Crystal  Space group  Case  Method  Remark  Energy of substitution [eV]
In2GaSb3  P3m1  Hg substituting for In (site 2 of 2), 1 in 8  DFT (PBEsol)  -  0.54
Ge4TeSe3  R3m  P substituting for Te, 1 in 4  AM05  doubtful: it includes the strain energy of another functional's geometry  0.29